DFT results

the gas-phase reaction TiH(OiPr)3 → Ti(OiPr)2 + iPrOH was studied in ωB97M-V//PBE0-D3(BJ) (remark: not checked against measurements; the saddle lies below the separated products; the program warned about an electronic state; the products need a change of spin), where its HTS − H_reactants at 298 K, single step equals 231.8 kJ mol⁻¹, its one-step Gibbs energy of the transition state relative to the reactants at 298 K and 1 bar equals 231 kJ mol⁻¹, its one-step Gibbs energy of the transition state relative to the reactants at 500 K and 1 bar equals 231 kJ mol⁻¹ and its one-step Gibbs energy of the transition state relative to the reactants at 700 K and 1 bar equals 231 kJ mol⁻¹.
Within r2SCAN-D4//PBE0-D3(BJ), the gas-phase reaction Ir(EtCp)(chd) + NH3 → Ir(NH2)(chd) + EtCpH (chd: 1,3-cyclohexadiene) (remark: not checked against measurements; the saddle lies below the separated products; the barrier from the reactants' complex may be much higher) is found to have an apparent enthalpy barrier of the single step at 298 K, relative to infinitely separated reactants of 127.6 kJ mol⁻¹.
the gas-phase reaction W(NtBu)2(NMe2)2 + HF → W(NtBu)2F(NMe2) + HNMe2 was studied in PBE0-D3(BJ) (remark: not checked against measurements; the reactants first form a complex; the barrier from the reactants' complex may be much higher), where its apparent enthalpy barrier of the single step at 298 K, relative to infinitely separated reactants equals -26.8 kJ mol⁻¹ and its entropic term ΔS‡ of the one-step barrier at 298 K and 1 bar, measured from separated reactants equals -162 J/(mol K).
the gas-phase reaction B(nBu)Cl2 → BHCl2 + C4H8 (C4H8: 1-butene) was studied in ωB97M-V//PBE0-D3(BJ) (remark: this method missed its lab check), where its HTS − H_reactants at 298 K, single step equals 151.7 kJ mol⁻¹, its one-step Gibbs energy of the transition state relative to the reactants at 298 K and 1 bar equals 155 kJ mol⁻¹, its one-step Gibbs energy of the transition state relative to the reactants at 500 K and 1 bar equals 157 kJ mol⁻¹ and its one-step Gibbs energy of the transition state relative to the reactants at 700 K and 1 bar equals 159 kJ mol⁻¹.
the gas-phase ligand exchange BCl3 + SiH3N(CH3)2 → BCl2N(CH3)2 + SiH3Cl was studied in PBE0-D3(BJ)//ωB97X-D3(BJ) (remark: not checked against measurements), where its enthalpy of activation at 298 K (singlet pathway, from separated reactants) equals -31.5 kJ mol⁻¹.
the gas-phase ligand exchange Rh(CH2CHCH2)3 + SiCl4 → Rh(CH2CHCH2)2Cl + SiCl3CH2CHCH2 was studied in ωB97M-V//ωB97X-D3(BJ) (remark: not checked against measurements; part of the path wasn't followed, so the barrier may be higher), where its enthalpy of activation at 298 K (singlet pathway, from separated reactants) equals 105.7 kJ mol⁻¹.
the gas-phase reaction AlH2(Me-amd) → AlH2(CH3) + CH3NCNCH3 (Me-amd: N,N'-dimethylacetamidinate) was studied in RPBE//PBE0-D3(BJ) (remark: the same calculation in ωB97M-V missed its lab check on main-group barriers; a bond opens before this saddle, over an unknown barrier), where its transition-state enthalpy relative to reactants at 298 K, one step equals 215.4 kJ mol⁻¹.
the gas-phase reaction Al(CH3CH(CH2)CH3)2(EtCp) → Al(CH3CH(CH2)CH3)(EtCp)(CH3) + CH3CHCH2 was studied in ωB97M(2)//PBE0-D3(BJ) (remark: the same calculation in ωB97M-V missed its lab check on main-group barriers; a bond opens before this saddle, over an unknown barrier), where its transition-state enthalpy relative to reactants at 298 K, one step equals 187.3 kJ mol⁻¹.
the gas-phase reaction Al(CH3CH(CH2)CH3)I2 → AlHI2 + CH3C(CH2)CH3 was studied in PBE0-D3(BJ) (remark: the same calculation in ωB97M-V missed its lab check on main-group barriers; the saddle lies below the separated products), where its transition-state enthalpy relative to reactants at 298 K, one step equals 102.9 kJ mol⁻¹ and its single-step activation entropy at 298 K and 1 bar equals -23 J/(mol K).
Within r2SCAN-D4//ωB97X-D3(BJ), the gas-phase reaction Hf(CH3O)3Cp + HOSiH2OSiH2OH → Hf(OSiH2OSiH2OH)(CH3O)2Cp + CH3OH (second reactant: a molecular model of a pair of neighbouring silanols; surface modeled: silica) (remark: not checked against measurements; the saddle lies below the separated products; a proton relay through the neighboring OH wasn't searched, and can be far lower) is found to have an enthalpy of activation at 298 K (singlet pathway, from separated reactants) of -64.0 kJ mol⁻¹.
Within ωB97M(2)//PBE0-D3(BJ), the gas-phase reaction cyclo[C(CH2CH3)CH2CH2CH2CH] → cyclo[C(CH2CH3)CHCH2CHCH] + H2 (remark: the same calculation in ωB97M-V missed its lab check on main-group barriers) is found to have a transition-state enthalpy relative to reactants at 298 K, one step of 249.3 kJ mol⁻¹.
the gas-phase reaction HfCpCl3 + Si(NH2)4 → Hf(NHSi(NH2)3)Cl3 + CpH (second reactant: a molecular model of an amino group; surface modeled: silicon nitride) was studied in r2SCAN-D4//ωB97X-D3(BJ) (remark: not checked against measurements; another of the model's groups binds in the highest saddle, which may lie too low), where its enthalpy of activation at 298 K (singlet pathway, from separated reactants) equals 36.3 kJ mol⁻¹.
the gas-phase reaction GaH2(NMe2) → GaH + HNMe2 was studied in ωB97M-V//PBE0-D3(BJ) (remark: not checked against measurements), where its HTS − H_reactants at 298 K, single step equals 253.2 kJ mol⁻¹, its one-step Gibbs energy of the transition state relative to the reactants at 298 K and 1 bar equals 249 kJ mol⁻¹, its one-step Gibbs energy of the transition state relative to the reactants at 500 K and 1 bar equals 247 kJ mol⁻¹ and its one-step Gibbs energy of the transition state relative to the reactants at 700 K and 1 bar equals 245 kJ mol⁻¹.
Within r2SCAN-D4//ωB97X-D3(BJ), the gas-phase silylation Si(CH3)4 + Si2H6 → CH3Si(CH3)2SiH3 + SiH3CH3 (remark: not checked against measurements) is found to have an enthalpy of activation at 298 K (singlet pathway, from separated reactants) of 335.9 kJ mol⁻¹.
the gas-phase reaction AlCl2(NHiPr) → AlCl2(NH2) + propene was studied in r2SCAN-D4//PBE0-D3(BJ) (remark: not checked against measurements), where its HTS − H_reactants at 298 K, single step equals 300.9 kJ mol⁻¹.
the gas-phase ligand exchange WH2Cp2 + SiH2Cl2 → WHCp2Cl + SiH3Cl was studied in PBE0-D3(BJ)//ωB97X-D3(BJ) (remark: not checked against measurements), where its enthalpy of activation at 298 K (singlet pathway, from separated reactants) equals 133.5 kJ mol⁻¹.
Within PBE0-D3(BJ), the gas-phase reaction PCl3 + NH3 → PCl2(NH2) + HCl (remark: not checked against measurements; the barrier from the reactants' complex may be much higher) is found to have an apparent enthalpy barrier of the single step at 298 K, relative to infinitely separated reactants of 27.5 kJ mol⁻¹ and an entropic term ΔS‡ of the one-step barrier at 298 K and 1 bar, measured from separated reactants of -145 J/(mol K).
the gas-phase reaction TaF5 + NH3 → TaF4(NH2) + HF was studied in r2SCAN-D4//PBE0-D3(BJ) (remark: not checked against measurements; the saddle lies below the separated products; the barrier from the reactants' complex may be much higher), where its apparent enthalpy barrier of the single step at 298 K, relative to infinitely separated reactants equals 45.3 kJ mol⁻¹.
Within PBE0-D3(BJ)//ωB97X-D3(BJ), the gas-phase oxidative addition Rh(Me-amd)(CO)2 + NH3 → RhH(Me-amd)(NH2)(CO)2 (Me-amd: N,N'-dimethylacetamidinate) (remark: the same calculation in ωB97M-V missed its lab check on activation energies) is found to have an enthalpy of activation at 298 K (singlet pathway, from separated reactants) of 171.5 kJ mol⁻¹.
Within RPBE//PBE0-D3(BJ), the gas-phase reaction CH2CHOH → CH2CO + H2 (remark: the same calculation in ωB97M-V missed its lab check on main-group barriers) is found to have a transition-state enthalpy relative to reactants at 298 K, one step of 308.6 kJ mol⁻¹.
the gas-phase reaction Al(N(CH3)2)2(Me-amd) → AlH(N(CH3)2)(Me-amd) + CH3NCH2 (Me-amd: N,N'-dimethylacetamidinate) was studied in PBE0-D3(BJ) (remark: the same calculation in ωB97M-V missed its lab check on main-group barriers), where its transition-state enthalpy relative to reactants at 298 K, one step equals 206.2 kJ mol⁻¹ and its single-step activation entropy at 298 K and 1 bar equals -13 J/(mol K).
the gas-phase reaction Sn(vinyl)4 → SnH(vinyl)3 + C2H2 was studied in r2SCAN-D4//PBE0-D3(BJ) (remark: not checked against measurements), where its HTS − H_reactants at 298 K, single step equals 304.3 kJ mol⁻¹.
Within r2SCAN-D4//PBE0-D3(BJ), the gas-phase reaction BiH2(SH) → BiH + H2S (remark: not checked against measurements; the products need a change of spin) is found to have a HTS − H_reactants at 298 K, single step of 112.7 kJ mol⁻¹.
Within PBE0-D3(BJ), the gas-phase reaction MoCl6 + H2O → MoCl5(OH) + HCl (remark: not checked against measurements; the barrier from the reactants' complex may be much higher) is found to have an apparent enthalpy barrier of the single step at 298 K, relative to infinitely separated reactants of 69.4 kJ mol⁻¹ and an entropic term ΔS‡ of the one-step barrier at 298 K and 1 bar, measured from separated reactants of -131 J/(mol K).